{"compound": "Tb-Ga compound TbGa", "space_group": "No. 63", "method": "DFT (PBE)", "density [g/cm³]": 7.78, "E_compound − E_competing phases [meV atom⁻¹]": -37, "density of states at the Fermi energy [per eV per atom]": 0.97}